Calculated properties

GaAlP2 (space group P3m1) by GFN1-xTB (tight binding) => volume 21.9 Å³/atom